According to hybrid DFT (HSE06), F on O's site next to N on O's site in bixbyite In2O3 (Ia-3) (charge +1, spin 1/2, about C1 symmetry, nucleus: O with 4 In at 2.17 to 2.22 Å, 2.91 Å from the atom with the most spin) has an isotropic ¹⁷O hyperfine coupling a of -8.78 MHz, an axial ¹⁷O hyperfine coupling b (A∥ = a + 2b) of -7.25 MHz, a quadrupole coupling eQVzz/h of ¹⁷O of 1.94 MHz, a field-gradient asymmetry η of 0.88, a net spin on the atom (in its Voronoi cell) of 0.038 electrons and a net s spin on the atom (in its PAW sphere) of 0.001 electrons.